SnSr$_{2}$AsP (P2$_{1}$/m, no. 11) by r2SCAN+rVV10 -> field gradient Vzz (P) 6.97 ×10²¹ V/m², field gradient's asymmetry (P) 0.17
Zn$_{2}$AgCu$_{3}$ (C2/m, no. 12) by r2SCAN -> field gradient Vzz (Ag) -3.38 ×10²¹ V/m², field gradient's asymmetry (Ag) 0.93
SrTeO3 (Pnma) by r2SCAN -> field gradient Vzz (Sr) 4.00 ×10²¹ V/m², field gradient's asymmetry (Sr) 0.52, quadrupole coupling size (Sr) 29.5 MHz, highest NQR line (Sr) 4.80 MHz, field gradient Vzz (Te) -43.4 ×10²¹ V/m², field gradient's asymmetry (Te) 0.15
Pt$_{5}$Rh$_{6}$Ni (Immm, no. 71) by r2SCAN -> field gradient Vzz (Ni) -2.79 ×10²¹ V/m², field gradient's asymmetry (Ni) 0.13, quadrupole coupling size (Ni) 10.9 MHz, highest NQR line (Ni) 5.49 MHz
La4Ag3In2 (C2/m) by r2SCAN -> field gradient Vzz (In) -3.16 ×10²¹ V/m², field gradient's asymmetry (In) 0.55, quadrupole coupling size (In) 58.9 MHz, highest NQR line (In) 9.58 MHz
Ga$_{6}$IrRuBa$_{2}$ (Fm$\bar{3}$m, no. 225) by r2SCAN -> field gradient Vzz (Ba) 0.00 ×10²¹ V/m², field gradient Vzz (Ru) 0.00 ×10²¹ V/m², field gradient Vzz (Ir) 0.00 ×10²¹ V/m², field gradient Vzz (Ga) -20.6 ×10²¹ V/m², field gradient's asymmetry (Ga) 0.00, quadrupole coupling size (Ga) 85.3 MHz
NpNaSe$_{2}$ (R$\bar{3}$m, no. 166) by r2SCAN+rVV10 -> field gradient Vzz (Na) -0.032 ×10²¹ V/m², field gradient's asymmetry (Na) 0.30, quadrupole coupling size (Na) 0.079 MHz, highest NQR line (Na) 0.040 MHz, field gradient Vzz (Se) -0.50 ×10²¹ V/m², field gradient's asymmetry (Se) 0.06
UY$_{4}$As$_{5}$ (I4/m, no. 87) by r2SCAN -> field gradient Vzz (Y) 0.34 ×10²¹ V/m², field gradient's asymmetry (Y) 0.23
Ni$_{2}$NdB$_{2}$C (I4/mmm, no. 139) by r2SCAN -> field gradient Vzz (Ni) 3.30 ×10²¹ V/m², field gradient's asymmetry (Ni) 0.00, quadrupole coupling size (Ni) 12.9 MHz, highest NQR line (Ni) 6.47 MHz, field gradient Vzz (B) -1.20 ×10²¹ V/m², field gradient's asymmetry (B) 0.00
Ni3CoF8 (C222) by r2SCAN+U -> field gradient Vzz (Co) 8.92 ×10²¹ V/m², field gradient's asymmetry (Co) 0.89, quadrupole coupling size (Co) 90.6 MHz, highest NQR line (Co) 17.7 MHz
BiIn$_{2}$Ba (Cmcm, no. 63) by r2SCAN+rVV10 -> field gradient Vzz (Ba) -0.84 ×10²¹ V/m², field gradient's asymmetry (Ba) 0.20, quadrupole coupling size (Ba) 4.80 MHz, highest NQR line (Ba) 2.42 MHz, field gradient Vzz (Bi) -66.9 ×10²¹ V/m², field gradient's asymmetry (Bi) 0.40
LiAgInF5 (C2/c) by r2SCAN -> field gradient Vzz (Li) 0.05 ×10²¹ V/m², field gradient's asymmetry (Li) 0.10, quadrupole coupling size (Li) 0.048 MHz, highest NQR line (Li) 0.024 MHz, field gradient Vzz (Ag) 9.50 ×10²¹ V/m², field gradient's asymmetry (Ag) 0.28
ZnPd$_{5}$Mg$_{2}$Si$_{2}$ (P4/mbm, no. 127) by r2SCAN -> field gradient Vzz (Mg) -0.92 ×10²¹ V/m², field gradient's asymmetry (Mg) 0.61, quadrupole coupling size (Mg) 4.45 MHz, highest NQR line (Mg) 1.26 MHz, field gradient Vzz (Zn) -1.84 ×10²¹ V/m², field gradient's asymmetry (Zn) 0.00
Ba4BiSbO (Cmcm) by r2SCAN+rVV10 -> field gradient Vzz (Bi) -8.79 ×10²¹ V/m², field gradient's asymmetry (Bi) 0.88, quadrupole coupling size (Bi) 89.7 MHz, highest NQR line (Bi) 14.0 MHz, field gradient Vzz (Sb) -5.04 ×10²¹ V/m², field gradient's asymmetry (Sb) 0.75
Mg$_{15}$Sc (P$\bar{6}$m2, no. 187) by r2SCAN -> field gradient Vzz (Sc) 0.72 ×10²¹ V/m², field gradient's asymmetry (Sc) 0.00, quadrupole coupling size (Sc) 3.82 MHz, highest NQR line (Sc) 0.819 MHz
Ba2Pd2Zn (C2/c) by r2SCAN -> field gradient Vzz (Ba) 11.1 ×10²¹ V/m², field gradient's asymmetry (Ba) 0.69, quadrupole coupling size (Ba) 63.1 MHz, highest NQR line (Ba) 34.0 MHz, field gradient Vzz (Pd) 11.4 ×10²¹ V/m², field gradient's asymmetry (Pd) 0.85